DFT results

r2SCAN run on TiRh3Al2 in P-3m1 finished: theoretical density = 8.26 g/cm^3, E_hull (compound itself excluded from the hull) = 24 meV per atom, cohesive energy = 5.78 eV atom⁻¹, total DOS at the Fermi energy = 0.63 per eV per atom
r2SCAN+rVV10 run on Ca3AuI5 in P-3m1 finished: theoretical density = 4.68 g/cm^3, E_hull (compound itself excluded from the hull) = 55 meV per atom, cohesive energy = 3.58 eV atom⁻¹
r2SCAN+rVV10 run on beta-indium(III) selenide finished: theoretical density = 6.08 g/cm^3, E_hull (compound itself excluded from the hull) = 18 meV per atom, cohesive energy = 3.32 eV atom⁻¹; vs measured: In2Se3 (orthorhombic): density 5.67 g/cm³; In2Se3 (phase not stated): cohesive energy 3.05 eV per atom (heats of formation)
r2SCAN run on LiEr3Ir2 in P-3m1 finished: theoretical density = 12.52 g/cm^3, E_hull (compound itself excluded from the hull) = 3 meV per atom, total DOS at the Fermi energy = 0.45 per eV per atom
r2SCAN run on LuSiBO5 in P2_1/c finished: theoretical density = 5.93 g/cm^3, E_hull (compound itself excluded from the hull) = 74 meV per atom, cohesive energy = 6.82 eV atom⁻¹
r2SCAN run on Cu2HgSiSe3S in Cm finished: theoretical density = 5.99 g/cm^3, E_hull (compound itself excluded from the hull) = 11 meV per atom, cohesive energy = 3.32 eV atom⁻¹
r2SCAN run on Rh4Pd4Zn6Te in P4mm finished: theoretical density = 10.25 g/cm^3, E_hull (compound itself excluded from the hull) = 51 meV per atom, cohesive energy = 3.75 eV atom⁻¹, total DOS at the Fermi energy = 0.27 per eV per atom
r2SCAN+rVV10 run on Ca3SiO4(O2) in P2_1, NSP calculation finished: theoretical density = 3.23 g/cm^3, cohesive energy = 5.82 eV atom⁻¹
r2SCAN run on KLaSiO4 in Pnma finished: theoretical density = 4.61 g/cm^3, cohesive energy = 6.17 eV atom⁻¹
r2SCAN run on SnGe3S6 in P2_1 finished: theoretical density = 3.33 g/cm^3, E_hull (compound itself excluded from the hull) = 16 meV per atom, cohesive energy = 3.65 eV atom⁻¹
r2SCAN run on Ba2Ti3TaAs4O2 in Pmmm finished: theoretical density = 6.30 g/cm^3, E_hull (compound itself excluded from the hull) = 58 meV per atom, cohesive energy = 5.29 eV atom⁻¹, total DOS at the Fermi energy = 0.31 per eV per atom
r2SCAN+rVV10 run on CrTe2 in P3m1 finished: theoretical density = 6.56 g/cm^3, cohesive energy = 3.24 eV atom⁻¹, total DOS at the Fermi energy = 0.499 per eV per atom
r2SCAN+rVV10 run on In8AsP7 in F-43m finished: theoretical density = 4.87 g/cm^3, E_hull (compound itself excluded from the hull) = 2 meV per atom, cohesive energy = 3.42 eV atom⁻¹
r2SCAN+rVV10 run on Y4GaS3 in I4/mmm finished: theoretical density = 4.90 g/cm^3, E_hull (compound itself excluded from the hull) = -8 meV per atom, cohesive energy = 5.67 eV atom⁻¹, total DOS at the Fermi energy = 0.23 per eV per atom
r2SCAN run on LiLaH2O in Pnma finished: theoretical density = 5.18 g/cm^3, cohesive energy = 4.19 eV atom⁻¹
r2SCAN run on MgAuW3N5 in R3m finished: theoretical density = 13.06 g/cm^3, E_hull (compound itself excluded from the hull) = 112 meV per atom, cohesive energy = 5.90 eV atom⁻¹, total DOS at the Fermi energy = 0.20 per eV per atom
r2SCAN+rVV10 run on Ac4AsP3 in Pm-3m finished: theoretical density = 7.07 g/cm^3, E_hull (compound itself excluded from the hull) = 4 meV per atom, cohesive energy = 5.38 eV atom⁻¹
r2SCAN+U run on W9PoO28(O2) in P-1 finished: theoretical density = 7.30 g/cm^3, E_hull (compound itself excluded from the hull) = 74 meV per atom
r2SCAN run on Ta9Sn2C6 in P-31m finished: theoretical density = 13.01 g/cm^3, E_hull (compound itself excluded from the hull) = 201 meV per atom, cohesive energy = 7.67 eV atom⁻¹, total DOS at the Fermi energy = 0.48 per eV per atom
r2SCAN run on ThCr2Si2-type LuIr2Si2 in I4/mmm finished: theoretical density = 12.78 g/cm^3, E_hull (compound itself excluded from the hull) = -76 meV per atom, cohesive energy = 6.71 eV atom⁻¹, total DOS at the Fermi energy = 0.33 per eV per atom
r2SCAN run on SrLaAlGeO6 in F-43m finished: theoretical density = 6.40 g/cm^3, E_hull (compound itself excluded from the hull) = 30 meV per atom, cohesive energy = 6.07 eV atom⁻¹
r2SCAN+rVV10 run on Sr7Ge2Te3 in C2/m finished: theoretical density = 4.16 g/cm^3, E_hull (compound itself excluded from the hull) = 119 meV per atom, cohesive energy = 3.67 eV atom⁻¹
r2SCAN run on Ca4CdS5 in R-3m finished: theoretical density = 3.19 g/cm^3, cohesive energy = 4.52 eV atom⁻¹
r2SCAN run on ZrMo3Co3NiSi4 in P1 finished: theoretical density = 8.01 g/cm^3, E_hull (compound itself excluded from the hull) = 58 meV per atom, cohesive energy = 5.51 eV atom⁻¹, total DOS at the Fermi energy = 0.58 per eV per atom